Simulation summary

With LAK on r2SCAN geometries, we obtain for an O atom (bonded to 1 In, 1 Ga and 1 Zn; 3.05 Å from the defect) at interstitial H (charge -1; as a hydroxyl; nearest metals Ga at 2.4 Å, Zn at 2.5 Å, Ga at 3.1 Å, Ga at 3.6 Å and Zn at 3.6 Å) in amorphous InGaZnO₄ with a low mass density of 5.24 g cm⁻³ (remark: such values missed their lab check; a learned potential made the glass; it may ionize in a larger cell; metals trap two of the electrons, and in HSE06 such forms are almost never as stable as charge +1; includes a lasting rearrangement of the glass) a ¹⁷O quadrupolar coupling constant C_Q of 5.16 MHz.